Within r²SCAN, Ce8Pt2ZrO20 in C2/m is found to have a density of 7.83 g/cm³ and a cohesive energy of 6.67 eV/atom.

Within r2SCAN+rVV10, monoclinic CsIn<sub>2</sub>GaTh<sub>3</sub>Te<sub>3</sub> in C2/m, monoclinic is found to have a density of 7.05 g/cm³, an energy above competing phases of 39 meV/atom, a cohesive energy of 4.58 eV/atom and a states at Fermi level of 0.24 per eV per atom.

Within r2SCAN+rVV10, Ba6Sr3In2As6Te3 in Aem2 is found to have a density of 5.06 g/cm³, an energy above competing phases of 54 meV/atom and a cohesive energy of 3.95 eV/atom.

orthorhombic SrO<sub>3</sub> in Aea2, orthorhombic was studied in r²SCAN, where its density equals 3.95 g/cm³, its energy above competing phases equals 71 meV/atom and its cohesive energy equals 4.09 eV/atom.

Within r²SCAN, double perovskite La<sub>2</sub>MgSnO<sub>6</sub> is found to have a density of 6.61 g/cm³, an energy above competing phases of -13 meV/atom and a cohesive energy of 6.06 eV/atom.

Within r²SCAN, BaSrAs2 in P-62m is found to have a density of 4.62 g/cm³, an energy above competing phases of 0 meV/atom and a cohesive energy of 3.69 eV/atom.

Within r2SCAN+D4, tetragonal Si<sub>5</sub>S<sub>2</sub> in P-4m2, tetragonal is found to have a density of 2.31 g/cm³ and an energy above competing phases of 155 meV/atom.

CaFe2O4-type strontium indate was studied in r²SCAN, where its density equals 6.81 g/cm³, its energy above competing phases equals -65 meV/atom and its cohesive energy equals 4.81 eV/atom.

Within r²SCAN, antifluorite potassium oxide is found to have a density of 2.43 g/cm³, an energy above competing phases of -194 meV/atom and a cohesive energy of 2.68 eV/atom. When K2O (Fm-3m) is measured, the density is 2.3 g/cm³ (298 K) and the cohesive energy is 2.72 eV per atom (heats of formation).

Within r²SCAN, cubic NiCu<sub>6</sub>Zn<sub>8</sub> in Pm-3m, cubic is found to have a density of 8.29 g/cm³, an energy above competing phases of 52 meV/atom, a cohesive energy of 2.73 eV/atom and a states at Fermi level of 0.31 per eV per atom.

Within r²SCAN, rhombohedral Ba<sub>9</sub>Pd<sub>6</sub>O<sub>2</sub> in R-3, rhombohedral is found to have a density of 6.03 g/cm³, an energy above competing phases of 50 meV/atom, a cohesive energy of 3.89 eV/atom and a states at Fermi level of 0.63 per eV per atom.

BiInSn6Te8 in P42/mmc was studied in r²SCAN, where its density equals 6.59 g/cm³, its energy above competing phases equals 34 meV/atom, its cohesive energy equals 2.90 eV/atom and its states at Fermi level equals 0.12 per eV per atom.

Within r²SCAN, Co2NiPt in P4/mmm is found to have a density of 12.75 g/cm³, an energy above competing phases of 105 meV/atom, a cohesive energy of 4.93 eV/atom and a states at Fermi level of 0.74 per eV per atom.

Within r²SCAN, orthorhombic Ba<sub>2</sub>LaC<sub>10</sub>O<sub>3</sub> in Pmmn, orthorhombic is found to have a density of 4.23 g/cm³, an energy above competing phases of 2 meV/atom, a cohesive energy of 6.92 eV/atom and a states at Fermi level of 0.17 per eV per atom.

Co3NaGe4 in R-3m, No. 166 was studied in r²SCAN, where its density equals 6.31 g/cm³, its energy above competing phases equals 102 meV/atom, its cohesive energy equals 3.88 eV/atom and its states at Fermi level equals 0.52 per eV per atom.

Within r2SCAN+U, Co35BO35N in Pm is found to have a density of 5.23 g/cm³.

Within r2SCAN+U, orthorhombic Y<sub>4</sub>CuV<sub>3</sub>O<sub>16</sub> in C222, orthorhombic is found to have a density of 4.27 g/cm³, an energy above competing phases of 127 meV/atom and a states at Fermi level of 0.12 per eV per atom.

Within r²SCAN, tetragonal Cs<sub>2</sub>Pt<sub>4</sub>Ge<sub>3</sub>Si in P-4m2, tetragonal is found to have a density of 8.19 g/cm³, an energy above competing phases of 118 meV/atom, a cohesive energy of 4.47 eV/atom and a states at Fermi level of 0.39 per eV per atom.

Within r2SCAN+rVV10, PtAg2 in C2/m is found to have a density of 14.02 g/cm³, an energy above competing phases of 54 meV/atom, a cohesive energy of 4.16 eV/atom and a states at Fermi level of 0.27 per eV per atom.

Within r²SCAN, hexagonal Tc<sub>3</sub>N in P-6m2, hexagonal is found to have a density of 10.72 g/cm³, an energy above competing phases of -42 meV/atom, a cohesive energy of 6.09 eV/atom and a states at Fermi level of 0.50 per eV per atom.

trigonal Y<sub>4</sub>ScN<sub>4</sub>F<sub>2</sub> in P-3m1, trigonal was studied in r2SCAN+rVV10, where its density equals 5.45 g/cm³, its energy above competing phases equals 42 meV/atom, its cohesive energy equals 6.45 eV/atom and its states at Fermi level equals 0.13 per eV per atom.

rhombohedral Ti<sub>3</sub>Sn<sub>2</sub>O<sub>8</sub> in R-3m, rhombohedral was studied in r²SCAN, where its density equals 4.06 g/cm³, its energy above competing phases equals 66 meV/atom and its cohesive energy equals 6.00 eV/atom.

Within r²SCAN, monoclinic Mn<sub>3</sub>Pd<sub>2</sub>Ge<sub>4</sub> in Pm, monoclinic is found to have a density of 7.58 g/cm³, a cohesive energy of 3.87 eV/atom and a states at Fermi level of 0.347 per eV per atom.

orthorhombic Ag<sub>2</sub>Nb<sub>3</sub>AsS<sub>6</sub> in Amm2, orthorhombic was studied in r²SCAN, where its density equals 5.47 g/cm³, its energy above competing phases equals 62 meV/atom, its cohesive energy equals 4.68 eV/atom and its states at Fermi level equals 0.58 per eV per atom.